DFT-PBEsol gives a coherent periodic TiO₂/SnO₂ multilayer in the anatase structure with (100)-oriented layers (2 and 2 cation planes in turn, stress-free, space group Pmna) (remark: not checked against measurements) a minimum Γ-point optical phonon wavenumber (48-atom cell, without LO/TO splitting) of 42 1/cm and a highest long-wavelength optical phonon frequency (48-atom cell, no longitudinal-transverse splitting) of 794 1/cm.